KMgH3 in Pm-3m, no. 221, neutral H vacancy defect (VH), 40-atom host supercell; PBE+D3 (remark: doubtful); net μ_spin per cell: 0.000 μ_B; largest atomic spin magnetic moment: 0.000 μ_B
GeSi3O8 in Immm, no. 71, Ge-site Bi (BiGe), 1 out of 4; WC (remark: doubtful); net μ_spin per cell: 0.926 μ_B
CsRbAg4I6 in Amm2, Te substituting for I (site 4 of 4), 8.33% Te; GGA-PBEsol; net μ_spin per cell: 0.999 μ_B; largest atomic spin magnetic moment: 0.343 μ_B
SiSSe in P3m1, no. 156, Si-site Al (AlSi), 1 out of 9; PBE+D3 (remark: doubtful: the moment doesn't fit the electron count, so bands are partly filled on this k-mesh); net μ_spin per cell: 0.776 μ_B; largest atomic spin magnetic moment: 0.116 μ_B
Mg3ZnSn2O8 in R-3m, no. 166, Sn-site Al (AlSn), 1 out of 4; GGA-PBEsol; net μ_spin per cell: 0.998 μ_B; largest atomic spin magnetic moment: 0.111 μ_B
MgZnF4 in Cmmm, no. 65, neutral F vacancy defect (VF) (next to 2 Mg and 1 Zn), biaxially strained by -2% in the (001) plane (tetragonal {001}), cell of 24 atoms; PBE+D3 (remark: doubtful: a missing or small moment may come from starting with too little spin, or none); net μ_spin per cell: 0.000 μ_B; largest atomic spin magnetic moment: 0.000 μ_B
Ga2SeS in P63mc, no. 186, S-site Cl (ClS), doped with 12.5% chlorine and biaxially strained by -1.5% in the (0001) plane; optB88-vdW (remark: doubtful: the moment doesn't fit the electron count, so bands are partly filled on this k-mesh); net μ_spin per cell: 0.778 μ_B; largest atomic spin magnetic moment: 0.058 μ_B
Na4PBr in R-3m, no. 166, Br-site Te (TeBr), 1 out of 4; rev-vdW-DF2 (remark: doubtful); net μ_spin per cell: 0.002 μ_B; largest atomic spin magnetic moment: 0.001 μ_B
Bi2TeI in R-3m, no. 166, Te-site Cl (ClTe), 12.5% Cl-doped; r²SCAN+D3(BJ) (remark: doubtful: the moment doesn't fit the electron count, so bands are partly filled on this k-mesh); net μ_spin per cell: 0.778 μ_B; largest atomic spin magnetic moment: 0.085 μ_B
MgCd3Zn4O8 in Cm, Cu substituting for Zn (site 1 of 3), 12.5% Cu; r²SCAN+D3(BJ)-ATM; net μ_spin per cell: 1 μ_B; largest atomic spin magnetic moment: 0.654 μ_B
In8O11N in P1, no. 1, well-separated dopants; GGA-PBE; net μ_spin per cell: 2 μ_B; largest atomic spin magnetic moment: 0.871 μ_B
InFe3O6 in R3, no. 146, In-site Mg (MgIn), 1 out of 4; optB88-vdW; net μ_spin per cell: 19 μ_B; largest atomic spin magnetic moment: 3.652 μ_B
WMoS2Te2 in P-6m2, no. 187, neutral antisite W on the Te sublattice (WTe), 24-atom host supercell; rVV10 (remark: doubtful); net μ_spin per cell: 0.232 μ_B; largest atomic spin magnetic moment: 0.045 μ_B
Li8HfO6 in R-3, no. 148, O-site N (NO), 16.7% N-doped; r²SCAN+rVV10; net μ_spin per cell: 1 μ_B; largest atomic spin magnetic moment: 0.546 μ_B
ilmenite-type LiAsO3 in R-3, neutral As vacancy, 40-atom cell; PBEsol+D3(BJ); net μ_spin per cell: 5 μ_B; largest atomic spin magnetic moment: 0.400 μ_B
GeSi2N4 in Pm, no. 6, N-site C (CN) (site 4 of 8), 12.5% C-doped; GGA-PBE; net μ_spin per cell: 1 μ_B; largest atomic spin magnetic moment: 0.792 μ_B